Calculated properties

With PBE0-D3(BJ)//ωB97X-D3(BJ), we obtain for gaseous Ni(O2CH) (name: (formato)nickel) (remark: not checked against measurements; the double hybrid and the other functionals disagree) a VEA of 0.89 eV.
Calculations on aluminum-site germanium in B3 aluminium arsenide (charge +1, atom: As with 1 Ge at 2.46 Å and 3 Al at 2.49 Å, 2.5 Å from the defect) with r²SCAN yield a net Bader charge on As in the ground state of -1.51 e and a change in As Bader charge relative to the perfect crystal of 0.50 e.
With HSE06-D3(BJ)//r²SCAN+rVV10, we obtain for the etch step (*Si)SiF3 + F(g) → *Si• + SiF4(g) (F• breaking the last Si-Si back bond; once the site has reacted with 2 HF) on H-terminated Si(111) with one H per top-layer Si atom (in-plane supercell area: 1.15 nm2) (remark: not checked against measurements) an energy of the separated products relative to the separated reactants of -4.38 eV.
With PBEsol + non-self-consistent spin-orbit coupling on rescaled r²SCAN geometries, we obtain for a free-standing 2.38 nm thick (0001) film of Os (P63/mmc) (11 atomic layers, 300 K, current along [11-20]) (remark: not checked against measurements) a width-normalised Sharvin conductance GSh/W of 36.9 G₀/nm, a G_ballistic/A of 1.21 ×10¹⁵ S/m², a per-area ballistic conductance ratio (G/A)/(G/A)_bulk of 1.07 and a fraction of bulk conductivity at the same constant scattering time of 0.975.
With ωB97M-V//ωB97X-D3(BJ), we obtain for the gas-phase dissociation IrCl(OH)⁺ → IrCl⁺ + OH (remark: not checked against measurements; a ground state's spin is unsure; spin-contaminated) an E_diss at 0 K of 3.30 eV.
Calculations on the reaction 13/5 Al(CH3CH(CH2)CH3)3(g) + Ni(CH2CHCH2)Cp(g) → NiAl(s) + 8/5 AlCp(g) + 39/5 CH3C(CH2)CH3(g) + 49/10 H2(g) with ωB97M-V with measured sublimation enthalpies and rev-vdW-DF2's formation energy of the solid (remark: this method missed its lab check) yield an enthalpy change of the reaction at 298 K of 4.12 eV.
With HSE06+D3(BJ), we obtain for near-interface V_O, amorphous HfO2 on 1L MoS2 (3.1 Å deep in the a-HfO2 layer measured from interface 1, bonded to 3 Hf) (remark: one site in one model) a total spin magnetization in charge state +1 of 1 Bohr magnetons, a d_min(Hf–Hf) across the vacancy, q = +1 of 3.31 Å and a maximum Hirshfeld spin moment on a single atom (Hf), charge state +1 of 0.35 Bohr magnetons.
With r²SCAN, we obtain for elemental tantalum (Ta) (Im-3m, cubic) ([111] compression with full transverse and shear relaxation) (remark: past the first instability in r2SCAN) a strain energy at 10% compressive strain of 112.7 meV per atom, a strain energy at 12% compressive strain of 179.4 meV per atom, a strain energy at 14% compressive strain of 276.1 meV per atom, a strain energy at 16% compressive strain of 411.2 meV per atom, a strain energy at 18% compressive strain of 594.4 meV per atom and a strain energy at 20% compressive strain of 838.6 meV per atom.
Calculations on an O atom (bonded to 1 In, 1 Ga and 1 Zn at 1.81 to 2.08 Å) in a-InGaZnO4 (sample 6, generated by quenching, no defect introduced) with r²SCAN with semicore states (remark: such values missed their lab check; a learned potential made the glass) yield a ¹⁷O quadrupole coupling C_Q (eQV_zz/h) of -3.15 MHz.
Calculations on a-In-Ga-Zn-O (In:Ga:Zn = 10:1:1) containing an H_i defect (177-atom supercell, sample 2) with r²SCAN (remark: a learned potential made the glass; not checked against measurements; the RPA puts such levels lower in energy) yield a +1/-1 charge-state transition level measured downward from the CBM (each charge at its preferred site, non-hydride configurations excluded at -1) of -1.38 eV and a (+1/-1) charge transition level below the conduction band minimum, between the most stable site of each charge state of -1.38 eV.
With RPBE//rev-vdW-DF2, we obtain for the conversion of H2O* and O* into 2 OH* on CoAl(110) terminated by both aluminum and cobalt (remark: a lower minimum lies just before the saddle) an activation energy relative to the separately adsorbed reactants of 0.04 eV.
With ωB97M-V with measured sublimation enthalpies, we obtain for the reaction Ru(MeCp)2(g) + 12 HCOOH(g) → Ru(s) + 24 CO(g) + 19 H2(g) (remark: this method missed its lab check) an enthalpy change of the reaction at 298 K of 18.95 eV.
With harmonic transition-state theory on RPBE//rev-vdW-DF2, we obtain for the reaction Si(CH3)2(OCH(CH2N(CH3)2)(CH3))* → dmap* + Si(CH3)2* on Cu(111) (dmap: 1-dimethylamino-2-propoxide) a log10 of the forward rate coefficient in s⁻¹ at 200 °C of 0.4, a log10 of the forward rate coefficient in s⁻¹ at 300 °C of 2.6, a log10 of the forward rate coefficient in s⁻¹ at 400 °C of 4.2 and a log10(k_rev/s⁻¹) at 300 °C, per site at unit coverages of 7.4.
Calculations on an O atom (of a hydroxyl; neighbours Ga at 1.97 Å (which has 5 O), Zn at 2.10 Å (4 O), Zn at 2.21 Å (4 O); H at 0.971 Å; 0.97 Å from the defect) at interstitial H (charge +1; as a hydroxyl; nearest metals Ga at 2.3 Å, Zn at 2.4 Å, Zn at 2.5 Å, Zn at 2.6 Å and In at 3.1 Å) in a-InGaZnO (In:Ga:Zn = 1:1:2) (broadening width 1 eV, energies corrected to reproduce the experimental peak in ZnO) with LAK with a full core hole on r²SCAN geometries (remark: not checked against measurements; a learned potential made the glass) yield a peak absorption cross section at the oxygen K edge (1st peak out of 3) of 1.46 Mb, a peak absorption cross section at the oxygen K edge (2nd peak out of 3) of 0.79 Mb and an O K-edge XANES peak cross-section (peak 3 of 3) of 0.71 Mb.
Calculations on the N + La system (two neutral atoms in free space) (energies in the center-of-mass system, collision at zero impact parameter, lowest state found) with scalar-relativistic r²SCAN (remark: not checked against measurements) yield an apsis of the collision at 300 eV of 0.676 Å, an apsis of the collision at 1000 eV of 0.4586 Å and an apsis of the collision at 3000 eV of 0.2968 Å.
Calculations on H2O2/InP(110), clean surface (associative (non-dissociative) adsorption at 0.68 nm⁻²) with HSE06-D3//r²SCAN+rVV10 (remark: the same calculation in r2SCAN+rVV10 missed its lab check; at best metastable, as a reacted form is lower in r2SCAN+rVV10) yield a binding energy to the surface (negative if bound) of -0.90 eV.